Simulation summary

crystal  space group  method  result
Ni7SiAs2P2  I4/mmm  r²SCAN  N(E_F) 0.35 per eV per atom
Na2NiCl2F2  C2/m  r2SCAN+U shifted to the HSE06 gap  direct absorption edge (α = 1 μm⁻¹) 5.27 eV; theoretical onset energy in excess of the band gap E_g 0.59 eV; direct absorption edge (α = 10 μm⁻¹) 5.61 eV; α at 589 nm (direct transitions only) 0.00 per μm; theoretical maximum power conversion efficiency of a 0.5 μm thick solar cell from direct absorption 0.0 %
Fe2Pd3Pt  Cmcm  r²SCAN  N(E_F) 0.49 per eV per atom
LaNbSn3  P63/mmc  r²SCAN  N(E_F) 0.33 per eV per atom
MgSb  Pbca  HSE06  theoretical band gap E_g 0.72 eV
Pd6Cu2Sb  C2/m  r²SCAN  electric field gradient V_zz at Cu 0.83 ×10²¹ V/m²; electric field gradient asymmetry η at the copper nucleus 0.25; magnitude of C_Q(Cu) 4.43 MHz; Cu NQR frequency ν_NQR (highest line) 2.24 MHz; electric field gradient V_zz at Sb -4.77 ×10²¹ V/m²; electric field gradient asymmetry η at the antimony nucleus 0.08
AuSbAs2  R3m  r²SCAN  PDOS(E_F) of gold 5d orbitals per eV per atom of Au 0.12; PDOS(E_F) of antimony 5s orbitals per eV per atom of Sb 0.036; PDOS(E_F) of antimony 5p orbitals per eV per atom of Sb 0.50; PDOS(E_F) of arsenic 4s orbitals per eV per atom of As 0.042; PDOS(E_F) of arsenic 4p orbitals per eV per atom of As 0.38
Rb3Mn2PaO8  C2  HSE06  largest unsigned sphere-projected magnetic moment among manganese sites 2.30 μ_B
Ag5AuF8  I-4  r2SCAN shifted to the HSE06 gap  long-wavelength refractive index 2.05; ε_∞ 4.20; index of refraction n for 589 nm light 2.27; Δn (long-wavelength limit) 0.252; birefringence value (Δn) at λ = 589 nm 0.084; direct absorption edge (α = 1 μm⁻¹) 1.70 eV
MnS2 (manganese disulfide)  Fd-3m  r²SCAN  Bader partial charge averaged over Mn sites 1.35 e; Bader partial charge averaged over S sites -0.67 e
Zr2Te4O11Br2  P-1  HSE06  theoretical band gap E_g 3.65 eV
Ca4SbPO  I4mm  r2SCAN shifted to the HSE06 gap  long-wavelength refractive index 2.63; ε_∞ 6.90; index of refraction n for 589 nm light 3.11; Δn (long-wavelength limit) 0.049; birefringence value (Δn) at λ = 589 nm 0.327; direct absorption edge (α = 1 μm⁻¹) 2.05 eV
KSrCuI4  P21/m  r2SCAN+rVV10  number of electrons in occupied 3p states per K atom 6.0; occupied K 3p band center relative to the valence band maximum -14.04 eV; number of electrons in occupied 3d states per Cu atom 9.9; occupied Cu 3d band center relative to the valence band maximum -0.99 eV; number of electrons in occupied 5p states per I atom 5.6; occupied I 5p band center relative to the valence band maximum -2.54 eV
CrSnGeO6  P42nm  r2SCAN+U  electric field gradient V_zz at Ge 2.11 ×10²¹ V/m²; electric field gradient asymmetry η at the germanium nucleus 0.35; magnitude of C_Q(Ge) 10.0 MHz; Ge NQR frequency ν_NQR (highest line) 1.65 MHz
MgCo6As3P  P-6m2  r²SCAN  shortest Co–P distance 2.27 angstrom; shortest Co–As distance 2.28 angstrom; shortest Mg–As distance 2.75 angstrom
NaIO3  P63  r²SCAN  shortest I–O distance 1.81 angstrom; shortest Na–O distance 2.33 angstrom